clean Cu(111) vs. hydroxylated m-ZrO2(-111) with 4.5 bridging OH/nm², initial uptake of HfCl4 after the inhibitor pyridine (100 Pa; a full layer wherever it stays), p_precursor = 10 Pa | transition-state theory on rev-vdW-DF2//r²SCAN+rVV10 (no better than guessing on published processes) (remark: this method missed its lab check on sticking probabilities; first steps on ideal surfaces, not a film's selectivity; the limits are for a further step that takes 1 s or no time; this approach missed its lab check on selectivity; uptake on Cu(111) is rough; uptake on ZrO2 may be too high) | lower limit of log10 r_uptake(Cu(111)) − log10 r_uptake(ZrO2) at 150 °C -8.8 | lower limit of log10 r_uptake(Cu(111)) − log10 r_uptake(ZrO2) at 250 °C -10.2 | lower limit of log10 r_uptake(Cu(111)) − log10 r_uptake(ZrO2) at 350 °C -11.1 | upper bound on log10 of the uptake-rate ratio, Cu(111) to ZrO2, at 150 °C 0.0 | upper bound on log10 of the uptake-rate ratio, Cu(111) to ZrO2, at 250 °C 0.0 | upper bound on log10 of the uptake-rate ratio, Cu(111) to ZrO2, at 350 °C -0.1